First-principles data

A C atom (in C12H28HfO4; bonded to H, O and 2 C; C-O 1.41 Å, C-C 1.52 Å; one of 3 alike) of reacted Hf(OiPr)4 (split into C9H21HfO3 (on O) and C3H7O (on Si)) on am-SiO₂ with a surface OH concentration of 4.1 per nm² (coverage 0.34 per nm²) was studied in HSE06 ΔSCF on r²SCAN+rVV10 geometries (remark: not checked against measurements; one small patch, and a learned potential made the glass; the surface is metastable, as it has a lower form; other products may be lower), where its core-level C 1s binding-energy shift (relative to C bonded to H, O and 2 C in gaseous Hf(OiPr)4) equals -0.09 eV.
Within r²SCAN+rVV10, tetragonal P4mm PbTiO₃ (001) grown on a SrO-terminated SrRuO₃(001) bottom electrode and capped with a Pt(001) top electrode, in short circuit (17 cation planes thick, ending in TiO2, cubic perovskite SrRuO3 and fcc Pt strained to fit the film, abrupt single-domain model, polarized away from the top interface, reached by spontaneous reversal from the opposite polarity, planes counted from the interface that the polarization points away from) (remark: not checked against measurements) is found to have an out-of-plane polar off-centering of cations relative to anions in cation plane 13 of 0.26 Å, an out-of-plane polar off-centering of cations relative to anions in cation plane 14 of 0.34 Å, an out-of-plane polar off-centering of cations relative to anions in cation plane 15 of 0.25 Å, an out-of-plane polar off-centering of cations relative to anions in cation plane 16 of 0.32 Å and an out-of-plane polar off-centering of cations relative to anions in cation plane 17 of 0.20 Å.
Within r²SCAN+rVV10, the band of the Si-H stretch of SiH bonded to C and two Si (one mode per cell) at the reacting site after the step Si2H6(g) → Si2H5* + H* (at the two atoms of one dimer (bare Si and bare C)) on clean Si(001)-(2×1) surface (2.4 nm² cell) (remark: not checked against measurements; the product may have lower forms) is found to have a per-cell infrared absorption intensity for light polarized normal to the surface of 4.8 km/mol.
Within r2SCAN meta-GGA, an O atom (bonded to 1 In, 1 Ga and 1 Zn; 3.00 Å from the defect) at an O vacancy holding two H (charge 0; as two H on metals; the missing O was bonded to 2 In, 1 Ga and 1 Zn; nearest metals In at 2.0 Å, Ga at 2.3 Å, Zn at 2.6 Å, In at 2.6 Å and Zn at 3.5 Å) in amorphous InGaZnO₄ with a low mass density of 4.75 g cm⁻³ (remark: such values missed their lab check; a learned potential made the glass; includes a lasting rearrangement of the glass) is found to have a ¹⁷O NMR quadrupolar coupling parameter C_Q of 4.92 MHz and a quadrupolar asymmetry parameter ηQ of 0.53.
Within r²SCAN+rVV10//rev-vdW-DF2, the reaction H2* → 2 H* on Si-terminated IrSi(011) (axes b < a < c) precovered with 15.3 Si per nm² (1.57 nm² cell) (remark: the same calculation in rev-vdW-DF2 missed its lab check on clean surfaces' barriers; a stray imaginary mode, so a lower structure may lie near; the layer is metastable) is found to have an activation energy (Ea) relative to the adsorbed reactant state of 0.60 eV.
Within LAK ΔSCF on r²SCAN geometries, a Ga atom (with a share of the trapped electrons; neighbours O at 1.90, 1.90, 1.93 and 1.95 Å; nearest metal In at 2.96 Å; 1.85 Å from the defect) at an O vacancy (charge 0; the missing O was bonded to 3 In and 1 Ga; nearest metals In at 1.7 Å, Ga at 1.8 Å, In at 2.2 Å, In at 2.6 Å and Ga at 3.0 Å) in In-Ga-O in the amorphous phase (In:Ga at. ratio 1:1) (remark: not checked against measurements; a learned potential made the glass) is found to have a Ga 2p binding energy relative to the average for gallium in the defect-free film of -0.63 eV.
the gas-phase silylation Sc(Me-amd)3 + SiH4 → Sc(Me-amd)2(SiH3) + HMe-amd (HMe-amd: N,N'-dimethylacetamidine, Me-amd: N,N'-dimethylacetamidinate) was studied in ωB97X-D3(BJ), where its r_Sc–Si (new bond in product 1) equals 2.72 Å, its MBO of the newly formed Sc–Si bond in product 1 equals 0.82, its Sc Hirshfeld charge (first product) equals 0.51 e, its H-N bond length in the second product (bond formed by the reaction) equals 1.00 Å and its Mayer bond order of the new H-N bond in the second product equals 0.97.
Within TASK, substitutional N on the O site near the interface of Al₂O₃ on GaN(0001) (4.7 Å into the amorphous Al2O3 from interface 1, the Ga face, (0001), of GaN against Al2O3, at a site bonded to 3 Al) (remark: one site in one model; the same calculation in HSE06 missed its lab check) is found to have a defect transition level (0/-1) above EV of GaN of 0.47 eV.